Calculated properties

tetragonal strontium titanium oxide (I4/mcm), Os substituting for Ti (Os<sub>Ti</sub>), net spin moment: 1 μB for charge -1, 0 μB for charge -2 | DD-r2SCAN (remark: depends on the cell's size; may include a distortion of the host itself) | configuration-coordinate difference ΔQ between the q = -1 and q = -2 equilibrium geometries 1.69 amu^½ Å | largest shift in atomic position between the relaxed -1 and -2 charge states 0.07 Å